{"formula": "tetragonal AgGaGeO4", "sg": "I-4, No. 82", "xc": "mTASK", "remark": "doubtful", "orientationally averaged effective hole mass (harmonic average) [m0]": 3.556}
{"formula": "K2NaLiSSe", "sg": "Pmm2", "xc": "WC", "remark": "doubtful", "orientationally averaged effective hole mass (harmonic average) [m0]": 1.263}
{"formula": "Cs2AgAs", "sg": "Cmcm", "xc": "MGGAC", "orientationally averaged effective hole mass (harmonic average) [m0]": 1.497}
{"formula": "Zn3PI3", "sg": "Pm", "xc": "r2SCAN", "remark": "doubtful: two programs disagree under PBEsol", "orientationally averaged effective hole mass (harmonic average) [m0]": 1.018}
{"formula": "rhombohedral Na4SrP2", "sg": "R-3m, No. 166", "xc": "PBEsol", "orientationally averaged effective hole mass (harmonic average) [m0]": 0.648, "Hill shear modulus [GPa]": 18.60, "modulus of elasticity (Hill average) [GPa]": 46.76, "stiffness matrix element C11 [GPa]": 64.10, "stiffness matrix element C12 [GPa]": 27.12}
{"formula": "tetragonal Sr2TiO3F2", "sg": "P4/nmm, No. 129", "xc": "PBEsol", "orientationally averaged effective hole mass (harmonic average) [m0]": 1.463, "Hill shear modulus [GPa]": 41.75, "modulus of elasticity (Hill average) [GPa]": 109.6, "stiffness matrix element C11 [GPa]": 174.4, "stiffness matrix element C12 [GPa]": 69.71}
{"formula": "CdMg5S5Se", "sg": "P3m1", "xc": "r²SCAN-L", "orientationally averaged effective hole mass (harmonic average) [m0]": 0.763}
{"formula": "rhombohedral LaFClI", "sg": "R3m, No. 160", "xc": "rVV10", "remark": "doubtful", "orientationally averaged effective hole mass (harmonic average) [m0]": 0.839}